Computed values

Q: What does SCAN give for the (100) surface of CaAl2Se4 (space group I422) (11.2 Å film) (remark: doubtful: it includes the strain energy of another functional's geometry)?
A: The surface formation energy is 0.2 J m-2.

Task: estimate the DFT (LDA) result for a neutral vacancy on the Se sublattice (site 1 of 5) in ordered Sn0.6Ge0.4Se2 (space group P-3m1, No. 164) (45-atom cell, from the pure elements) (remark: doubtful: it includes the strain energy of another functional's geometry).
Answer: formation enthalpy 1.5 eV

Task: estimate the r²SCAN+SOC result for Hf3CuC (space group Cmcm, No. 63).
Answer: near-Fermi-level density of states (DOS, window half-width ≈ 0.2 eV) 0.411 states/eV per atom

Q: What does PET-MAD-S 1.6 (machine-learned potential) give for Zr6SiSb2 (space group P-62m, No. 189)?
A: The K0 is 105 GPa.

Q: What does SOGGA give for a neutral vacancy on the O sublattice (site 2 of 4) in ordered KTa0.5Nb0.5O3 (space group Cm, No. 8) (30-atom cell)?
A: The calculated largest spacing between adjacent energy levels near the Fermi level is 1.794 eV and the calculated energy gap between occupied and unoccupied states is 0.000 eV.
In the lab, undoped KTa0.5Nb0.5O3 (alloy) shows a band gap of 3.6 eV.

Q: What does DFT-PBEsol give for CoNi5(1 0 1) (space group P4/mmm, No. 123) (9.5 Å film)?
A: The workfunction is 4.7 eV.

Task: estimate the DFT-r2SCAN result for VCo2NiSi5(1 0 0) (space group Imm2, No. 44) (3.7 Å film).
Answer: workfunction 4.6 eV

Task: estimate the WC result for the (001) surface of TiAl2 (space group I41/amd) (12.1 Å film).
Answer: near-Fermi-level density of states (DOS, window half-width ≈ 0.2 eV) 0.490 states/eV per atom

Task: estimate the HSE03 result for the (010) surface of Ba2IrO3 (space group Immm) (8.0 Å film) (remark: doubtful: it includes the strain energy of another functional's geometry).
Answer: surface formation energy 0.9 J m-2

Q: What does DFT-PBEsol give for ordered Cd0.5Hg0.25Zn0.25S (space group I-42m, No. 121)?
A: The electron effective mass is 0.09 m_0.

Task: estimate the DFT-r2SCAN result for Eu incorporated on the Ba sublattice in Ba2N2At (space group P-1, No. 2) (1 in 12) (remark: doubtful: it includes the strain energy of another functional's geometry).
Answer: ΔE_sub -0.1 eV

Q: What does DFT-PBEsol give for a neutral Pr vacancy in PrCoGe (space group P4/nmm) (24-atom cell) (remark: doubtful)?
A: The near-Fermi-level density of states (DOS, window half-width ≈ 0.4 eV) is 2.401 states/eV per atom, the spin polarization around the Fermi energy is 62.40 %, the M_tot per cell is 11.99 μB and the largest atomic spin magnetic moment is 2.025 μB.